- Ni at the (101̄1)[12̄10] symmetric tilt grain boundary in hcp Ru, 1.52 at/nm² of solute: RPBE (remark: the same calculation in r2SCAN missed its lab check) segregation energy from its most stable site in bulk Ru (negative if bound) (most stable site) -0.42 eV
- amorphous indium gallium zinc oxide with an atomic ratio of In:Ga:Zn = 1:1:2, Zn atom (bonded to 4 O; 2.74 Å from the defect) at an O vacancy holding one H (charge -1; as H on metal; the missing O was bonded to 2 In and 2 Zn; nearest metals Zn at 1.6 Å, In at 1.9 Å, Zn at 2.3 Å, In at 2.8 Å and Zn at 3.5 Å): r2SCAN (remark: not checked against measurements; a learned potential made the glass; metals trap two of the electrons, and in HSE06 such forms are almost never as stable as charge +1; without the cell's charged background, about 0.2 eV higher per unit of positive charge; with the core hole its sign may differ) initial-state Zn 1s binding-energy shift (relative to its element's mean in the defect-free film) -0.05 eV, initial-state Zn 1s binding-energy shift (relative to the same atom without the defect) -0.10 eV
- 2-atom Al cluster on CH₃-terminated Si(111), with one CH₃ per top-layer Si atom, lowest-energy structure found, unreacted with the surface: rev-vdW-DF2 (remark: the same calculation in r2SCAN+rVV10 missed its lab check; a cluster changed between flat and heaped in this method) binding energy per atom against isolated adatoms (positive if bound) 0.72 eV, energy to detach one atom as an isolated adatom 1.44 eV, energy per atom relative to the bulk metal 2.39 eV, binding energy per atom against free atoms (positive if bound) 0.96 eV
- gas-phase dissociative electron attachment e⁻ + GeCl(OMe) → Ge(OMe) + Cl⁻: ωB97M-V//ωB97X-D3(BJ) (remark: not checked against measurements) thermochemical threshold energy at 0 K 0.73 eV